Simulation summary

crystal	space group	case	theory	remark	result
Na2ZnSnS4	I-42m	-	PBEsol+D3(BJ)	-	enthalpy of formation -1.0 eV atom⁻¹
CsGeSbI6	P312	-	HSE06	-	calculated minimum direct band gap 3.145 eV
VWRuC	P-6m2	-	SevenNet-l3i5 (machine-learned potential)	-	elastic stiffness coefficient c44 45.13 GPa; Hill-averaged Poisson ratio 0.404; polycrystalline longitudinal sound velocity 5.495 km s⁻¹; transverse wave speed cT in a polycrystalline solid 2.201 km s⁻¹; elastic Debye temperature θD 321.1 K
La3YIn4S12	Pm	-	vdW-DF2	doubtful: it includes the strain energy of another functional's geometry	enthalpy of formation -1.5 eV atom⁻¹
Ca3AlGaAs4	C2	-	GGA-PBEsol	-	hole eff. mass (directional harmonic avg.) 0.213 m_e; Hill-averaged shear modulus GH 30.75 GPa; E_VRH 77.13 GPa; highest Γ-point phonon frequency of the simulation cell 341.9 cm^-1; mixing enthalpy with respect to C2/c Ca3Al2As4 and C2/c Ca3Ga2As4 0.236 meV per atom; Hill-averaged Poisson ratio 0.254
Ca2N2S	C2/c	-	r²SCAN	-	volume 17 Å3/atom
Ga2AlN2As	Imm2	-	GGA-PBEsol	-	compression modulus 129 GPa
TaNb2Mo3	P4/mmm	-	GGA-PBEsol	-	mean density of states in a window of roughly ±0.2 eV centred on EF 0.584 states/eV per atom; Hill-averaged shear modulus GH 91.18 GPa; E_VRH 242.6 GPa; elastic stiffness coefficient c11 415.8 GPa; elastic stiffness coefficient c12 147.4 GPa; elastic stiffness coefficient c13 150.3 GPa
Zr3AlCN	P-3m1	-	GGA-PBEsol	-	enthalpy of formation -1.1 eV atom⁻¹
AgHg2InTe3Se	Cm	-	r²SCAN	-	calculated density 6.783 g/cm^3; nearest-neighbor distance averaged over all atoms 2.717 angstrom; cell parameter a 9.136 angstrom; b-axis length 9.119 angstrom; unit-cell parameter c 7.815 angstrom; conventional-cell β 125.3 deg
ordered InP0.75As0.25	P3m1	+1.6% uniaxial deformation along [0001]	HSE06	-	calculated minimum direct band gap 0.908 eV; strain energy per atom 2.421 meV per atom; axial stress under uniaxial loading (tensile positive) 1.840 GPa
beta-bismuth orthoarsenate	-	-1% biaxial strain parallel to (110)	HSE06	-	calculated energy gap 4.4 eV
KLuO2	P6_3/mmc	under +2.25% shear between [1-100] and [11-20]	B3PW91	-	calculated minimum direct band gap 5.644 eV
Cs2RbTlCl4	I4/mmm	-2% uniaxial deformation along [001]	SCAN+rVV10	-	volume 37 Å3/atom
Hf3Si	Pm-3m	-	LDA	-	mean Fermi speed 3.781 10⁵ m/s
Sr2PtAl	R3m	-	RPA@r2SCAN	-	enthalpy of formation -0.6 eV atom⁻¹